DFT results

Rb2Pu2HfS6 (C2/m) was studied in r²SCAN+rVV10, where its E_form equals -1.92 eV per atom.
Within DFT (r2SCAN), ScZr₄TiSi₄ (P4/m) is found to have an E_form of -0.88 eV per atom.
Mn3B2 (P4/mbm) was studied in DFT (r2SCAN), where its E_form equals -0.30 eV per atom.
Sc₄RhPt₃ (P4/mmm) was studied in DFT (r2SCAN), where its E_form equals -1.24 eV per atom.
Within r²SCAN+rVV10, NaBa₃O₂ (Cmcm) is found to have an E_form of -1.84 eV per atom.
RbTmMgTe₃ (Cmcm) was studied in r²SCAN+rVV10, where its E_form equals -1.42 eV per atom.
CaLu₂O₄ (Cmcm) was studied in DFT (r2SCAN), where its E_form equals -3.63 eV per atom.
Within DFT (r2SCAN), LaYbO3 (Pnma) is found to have an E_form of -3.58 eV per atom.
HgRuCl₆ (C2/m) was studied in r²SCAN+rVV10, where its E_form equals -0.79 eV per atom.
Within DFT (r2SCAN), MgNb₃Co₈ (P3m1) is found to have an E_form of -0.04 eV per atom.
Rb₄Cu₃HgF₁₂ (Im3̄m) was studied in DFT (r2SCAN), where its E_form equals -2.30 eV per atom.
Within r²SCAN+rVV10, CrTeS (R3̄m) is found to have an E_form of -0.60 eV per atom.